Compound & Symmetry & Case & Method & Remark & Result \\
\hline
bare amorphous HfO2 & - & HfCl4 adsorbed, 1.19 nm² cell, gas at 10 Pa & transition-state theory on HSE06-D3(BJ)//r2SCAN+rVV10 & not checked against measurements; one patch of a glass that a learned potential made; the adsorbed molecule has a nearly broken bond & common logarithm of the fraction of sites occupied by the intact molecule at equilibrium at 250 °C, disregarding reactions 0.0 \\
bilayer of WSSe (Se-W-S from the bottom) on MoSSe (Se-Mo-S from the bottom) in AbA BaB stacking & - & stacking written from the bottom layer up, anion sites capitalized, lattice mismatch fully accommodated by strain & optB86b-vdW & not checked against measurements & electrostatic potential difference (vacuum above minus vacuum below) -1345.1 mV; interlayer C-mode frequency (rigid-layer approximation) 18.2 cm-1; interlayer breathing mode of rigid layers 31.4 cm-1 \\
gas-phase reaction [Sc(OiPr)3]2 → 2 Sc(OiPr)3 & - & - & ωB97M(2)//PBE0-D3(BJ) & not checked against measurements & enthalpy of dissociation at 298 K 290.9 kJ mol⁻¹ \\
gaseous Ir(hfac)(C2H4)2⁺ & - & cation of: bis(ethylene)(hexafluoroacetylacetonato)iridium & ωB97M-V//ωB97X-D3(BJ) & - & ground-state multiplicity 2 \\
amorphous In-Ga-Zn oxide (In:Ga:Zn = 3:1:1) & - & In atom (bonded to 5 O; 3.94 Å from the defect) at interstitial H (charge +1; as a hydroxyl; nearest metals Ga at 2.5 Å, Zn at 2.6 Å, In at 2.7 Å, In at 2.9 Å and In at 3.1 Å) & HSE06 on r2SCAN geometries & such values missed their lab check, which had only other elements; a learned potential made the glass & ¹¹⁵In NQCC (C_Q) 162 MHz \\
clean Mo(110) & - & Mo(CO)6 adsorbed on a full inhibitor layer of 1,3-dimethylimidazol-2-ylidene (bound by IMe → C5H7N2* + ½ H2; 2.6 per nm²), less one molecule per cell,, cell footprint 1.54 nm² & transition-state theory on r2SCAN+rVV10 & not checked against measurements; with estimated vibrations & log10 of the molecular desorption rate constant in s⁻¹ at 150 °C 11.9 \\
aluminum nitride & No. 186 & ordered alloy with Si substituting for 1 of 8 N atoms, WZ structure, P3m1 Al$_8$N$_7$Si cell, charge state q = 0, tension ∥ [0001], other σ$_{ij}$ = 0 & DFT-PBEsol & - & true stress at 1% tensile strain 2.77 GPa; true stress at 2.5% tensile strain 6.92 GPa; true stress at 5% tensile strain 13.6 GPa; true stress at 7.5% tensile strain 19.5 GPa; true stress at 8.8% tensile strain 22.0 GPa; true stress at 10% tensile strain 24.1 GPa \\
a-InGaZnO$_4$ & - & O atom (bonded to 2 In and 2 Ga; 2.96 Å from the defect) at an O vacancy (charge 0; the missing O was bonded to 1 In, 1 Ga and 1 Zn; nearest metals Ga at 1.8 Å, In at 2.1 Å, Zn at 2.4 Å, Ga at 2.8 Å and Ga at 3.2 Å) & LAK on r2SCAN geometries & such values missed their lab check; a learned potential made the glass; it may ionize in a larger cell & ¹⁷O QCC (C_Q) 2.14 MHz \\
α-aluminum oxide & - & $\mathrm{C_{Al}}$–$\mathrm{Zn_{Al}}$, charge +2, C1 symmetry, atom: the defect's C, with 3 O as neighbours & DFT-r2SCAN & - & highest single-atom vibrational wavenumber with all other atoms frozen 1260 cm-1; Einstein wavenumber along the intermediate principal axis (all other atoms fixed) 1205 cm-1; single-atom vibrational frequency in the softest direction with all other atoms frozen 732 cm-1 \\
the reaction cyclo[CH2CHCHCHCHCH]* → C6H6* + H* on N/Ti-terminated TiN(100) & - & - & r2SCAN+rVV10//rev-vdW-DF2 & the same calculation in rev-vdW-DF2 missed its lab check & activation energy from the adsorbed reactant 0.78 eV \\
H-covered diamond(001)-2×1 & - & reaction H(g) + H* → H2(g) (abstraction by a radical) at a surface C atom, cell cross-section 1.01 nm² parallel to the surface & transition-state theory on ωB97M-V//r2SCAN+rVV10 & r2SCAN+rVV10 missed its lab check on barriers & log10 of the number of barrier crossings per second per free site from the gas at 1 Torr, 700 °C 3.8; log10 of the number of barrier crossings per second per free site from the gas at 1 Torr, 900 °C 4.1; log10 of the number of barrier crossings per second per free site from the gas at 1 Torr, 1100 °C 4.3 \\
clean Si(001)-2×1 & - & reaction SiH2Cl2(g) → SiHCl2* + H* (dissociative adsorption; SiHCl2 goes to the Si atom and H to the Ga atom) at the two atoms of one dimer (bare Si and bare Ga), 2.36 nm² cell & transition-state theory on r2SCAN+rVV10 & this method missed its lab check on barriers & log10 of the number of barrier crossings per second per free site from the gas at 1 Torr, 400 °C -0.6; log10 of the number of barrier crossings per second per free site from the gas at 1 Torr, 600 °C -0.1; log10 of the number of barrier crossings per second per free site from the gas at 1 Torr, 800 °C 0.2; log10 of the number of barrier crossings per second per free site from the gas at 1 Torr, 1000 °C 0.5; log10 k$_{ads}$→TS (k in s⁻¹) at 400 °C 6.8; log10 k$_{ads}$→TS (k in s⁻¹) at 600 °C 7.9 \\
e + GaBr$_3$(C$_2$H$_4$) → Br + GaBr$_2$(C$_2$H$_4$)+ + 2e (dissociative ionization, gas phase) & - & - & ωB97M-V//ωB97X-D3(BJ) & not checked against measurements & thermodynamic threshold (T = 0 K) 10.38 eV \\
gaseous NiO(OH) & - & name: hydroxooxonickel & B2GP-PLYP-D3(BJ)//ωB97X-D3(BJ) & not checked against measurements & vertical IP 10.27 eV; EA_vert 3.02 eV; EA (adiabatic) 3.07 eV; vertical detachment energy of the anion 3.19 eV \\
gas-phase reaction SiMe3(O2CH) → SiHMe3 + CO2 & - & - & PBE0-D3(BJ) & not checked against measurements & ΔrH(298 K) 83.3 kJ mol⁻¹; entropy change of the reaction at 298 K and 1 bar 136 J/(mol K) \\
decomposition of surface-bound CHCHCCHCHC to surface-bound CCHCHCCHC and hydrogen adatom on Ni(111) & - & - & harmonic transition-state theory on RPBE//rev-vdW-DF2 & - & log10(k$_1$/s⁻¹), forward step, T = 200 °C 8.8; log10(k$_1$/s⁻¹), forward step, T = 300 °C 9.7; log10(k$_1$/s⁻¹), forward step, T = 400 °C 10.3; log10 of the reverse reaction rate per site in s⁻¹ at unit coverages and 300 °C 8.0 \\
AlF$_3$ bulk phase & R-3c & etch reaction AlF3(s) + NH3(g) → AlF2(NH2)(g) + HF(g) & RPBE//r2SCAN+rVV10 & only r2SCAN+rVV10 has a lab check's verdict & overall reaction energy per removed atom 2.66 eV \\
alpha-antimony(III) telluride & - & $\mathrm{B_{i}}$ & DD-RSH-CAM + a hydrogenic model with r2SCAN's band mass & an unsure finite-size correction; a lower state may be missing; spin-orbit coupling matters here, and is left out; this method missed its lab check & (0/+) thermodynamic transition level above the valence band edge 0.28 eV; donor ionization energy (0/+) 0.00 eV \\
the aqueous oxidation of the Si-C bond of Si(OH)3-CH3 (a cluster model of a low-k organosilicate) by HO2⁻ & - & 3 further explicit waters, etchant at 1 mol/L, multistep oxidation & PBE0-D3(BJ)/SMD//B3LYP-D4 & this method missed its lab check & Gibbs free energy of the reactant complex relative to the separated reactants at 25 °C -12.8 kJ mol⁻¹; ΔG‡(TS1) vs. separated reactants (Si–O formation, 25 °C) 39.3 kJ mol⁻¹; ΔG(separated reactants → intermediate adduct) at 25 °C 32.7 kJ mol⁻¹; Gibbs energy of the second transition state relative to the separated reactants (C-O forms, Si-C breaks, O-O breaks and H transfer, 25 °C) 101.6 kJ/mol; ΔG(separated reactants → product complex) at 25 °C -327.9 kJ mol⁻¹ \\
reaction Rh(cod)Cp(g) + 26 HCOOH(g) → Rh(s) + 39 CO(g) + 43/2 H2(g) + 13 H2O(g) & - & cod: 1,5-cyclooctadiene & RPBE//rev-vdW-DF2 & this method missed its lab check, putting depositions too far uphill & electronic energy change of the reaction, ΔE 34.64 eV; free energy change of the reaction at 200 °C, 1 bar of each gas -3.66 eV; free energy change of the reaction at 300 °C, 1 bar of each gas -10.26 eV; free energy change of the reaction at 400 °C, 1 bar of each gas -16.89 eV \\
CH$_3$NH adsorbed on Si-terminated t-WSi$_2$(112) & - & - & rev-vdW-DF2 & - & net atoms-in-molecules (AIM) charge of the adsorbate -0.73 e; change in work function due to adsorption of one adsorbate per 1.24 nm² -0.39 eV; largest harmonic frequency of the adsorbed species 3459 cm-1 \\
MgO(100) surface without adsorbates & - & recoil ejection of O from the surface, PKA: outermost O with 5 O–Mg bonds to the surface, E$_{PKA}$ = 11.16 eV, direction: outward normal, cell: 1.41 nm², temperature: 0 K, one trajectory & r2SCAN molecular dynamics & - & force on O at 4.7 fs (positive back toward the surface) 2.56 eV/Å; force on O at 9.7 fs (positive back toward the surface) 4.12 eV/Å; force on O at 14.36 fs (positive back toward the surface) 4.48 eV/Å; force on O at 20.94 fs (positive back toward the surface) 3.47 eV/Å; force on O at 29.06 fs (positive back toward the surface) 2.40 eV/Å; force on O at 37.31 fs (positive back toward the surface) 1.68 eV/Å \\
gaseous AlCl2(OPh) & - & - & PBE0-D3(BJ) & - & μ 0.98 D; energy of the highest occupied molecular orbital -6.83 eV; calculated E$_{gap}$ (HOMO-LUMO) 5.58 eV; vibrational zero-point energy 259.2 kJ mol⁻¹; S⦵(298 K) 431 J/(mol K); harmonic wavenumber of the most intense infrared absorption 1334 cm-1 \\
an O vacancy near the interface of amorphous HfO2 on amorphous In2O3 & - & 1.0 Å into the amorphous HfO2 from interface 1, total charge 0, reaction: the O vacancy + H2 → 2 H on its cations & RPBE & one path at one site in one model; an end point may not be fully relaxed; may include a change elsewhere in the stack; not checked against measurements & energy of the initial state with respect to the neutral site plus free H$_2$ 1.52 eV \\
a-InGaO (In:Ga = 1:2) & - & Ga atom (bonded to 5 O; 2.08 Å from the defect) at an O vacancy holding one H (charge +1; as H on metal; the missing O was bonded to 1 In and 3 Ga; nearest metals Ga at 2.1 Å, Ga at 2.1 Å, In at 2.2 Å, Ga at 2.4 Å and Ga at 3.2 Å) & LAK on r2SCAN geometries & such values missed their lab check; a learned potential made the glass & ⁷¹Ga quadrupolar coupling constant C_Q 13.3 MHz \\
3R-MoS2 & R3m & As on Mo's site & DFT-HSE06 & this method missed its lab check & acceptor ionization energy (-/0) 0.14 eV; (-/0) thermodynamic transition level below the conduction band edge 1.20 eV \\
a-SiO$_2$ (4.1 OH/nm²) & - & reaction O-H* + InMe3 → O-InMe2* + CH4 (first ligand exchange), calculated in a cell of 1.45 square nanometers & HSE06-D3(BJ)//r2SCAN+rVV10 & r2SCAN+rVV10 missed its lab check on barriers; one patch of a glass that a learned potential made & forward barrier from the adsorbed state 0.21 eV; ΔE‡ relative to separated reactants -0.58 eV; transition-state energy relative to the adsorbed products 1.38 eV \\
amorphous WO$_3$, OH coverage 4.1 nm⁻² (native WOx model) & - & reaction Ru(C6H6)(chd) → Ru(C6H6)* + chd (Ru(C6H6)(chd) = (benzene)(1,3-cyclohexadiene)ruthenium), in-plane cell area 1.46 nm², pressure of the gas 10 Pa & transition-state theory on r2SCAN+rVV10 & this method missed its lab check on sticking probabilities; a lower path may exist; from a constrained structure, not a true saddle; its electronic state is in doubt; may be too low, as electrons probably enter the slab's coarsely sampled conduction band; one patch of a glass that a learned potential made; with estimated vibrations & k$_B$ T² d ln k/dT for the reaction from the adsorbed state at 250 °C 1.61 eV; log₁₀ of the Arrhenius prefactor for the surface reaction starting from the adsorbed state, in s⁻¹, at 250 °C 12.7; base-10 logarithm of the unimolecular rate constant from the adsorbed state in s⁻¹ at 250 °C -2.8; decadic logarithm of the reaction probability per incident molecule at 250 °C -12.6 \\
hydroxyl-covered β-Ga$_2$O$_3$(010) (terminal OH: 5.8/nm², bridging OH: 5.8/nm²) after an uptake of 0.7 HF/nm² & - & removal of one surface atom as H2O(g), simulation cell with a 1.37 nm² cross-section parallel to the surface & RPBE//r2SCAN+rVV10 & not checked against measurements; an upper bound & minimum removal energy over the sites sampled, any ligands coming from the surface 0.25 eV \\
clean Cu(111) & - & surface Cu atom (bonded to 9 Cu, and to B of the adsorbate; 0.1 Å above the adsorbate-free surface's top heavy atom; one of 3 alike) beside reacted BBr3 (split into BBr2 (on Cu) and Br (on Cu)), 1.14 nm⁻² coverage & PBEsol ΔSCF on r2SCAN+rVV10 geometries & its lab check passed, but had no case like this; other products may be lower & Cu 2p3/2 core-level binding energy relative to E$_F$ (calibrated against one experimental peak) 932.84 eV; Cu 2p3/2 BE shift from the substrate signal 0.03 eV \\
aqueous conversion of [Ru(C6H4O2)(H2O)4]⁺ (octahedral, doublet, ligand bound by 2 phenolic O) to [Ru(C6H5O2)(OH)(H2O)3]⁺ (octahedral, doublet, ligand bound by 1 phenolic O and 1 phenolic OH, protonated at coordinated phenolic O) & - & balanced by liquid water; ligand, in any protonation state: catecholate & PBE0-D3(BJ)/SMD//B3LYP-D4 with no outer waters & not checked against measurements & standard free energy change ΔG° at 25 °C 18.4 kJ mol⁻¹ \\
amorphous SiO$_2$/amorphous InGaZnO$_4$ heterostructure & - & O atom (bonded to 1 Ga at 1.86 Å and 2 In at 2.15 to 2.34 Å; 2.8 Å from the defect's centre; 1.6 Å into the amorphous InGaZnO4 from the interface) at an O vacancy with added H (charge +1; 0.4 Å into the amorphous SiO2 from the interface) in a stack & PBEsol ΔSCF on HSE06 geometries & atoms' shifts narrowly missed their lab check; one small model of the interface & ΔBE(O 1s) vs. the interior mean of defect-free amorphous InGaZnO$_4$ 0.11 eV; initial-state contribution to the O 1s core-level shift relative to the mean line position inside defect-free amorphous InGaZnO$_4$ 0.19 eV; O 1s binding energy shift arising from final-state effects, relative to the average line inside the amorphous InGaZnO$_4$ in the absence of the defect -0.08 eV \\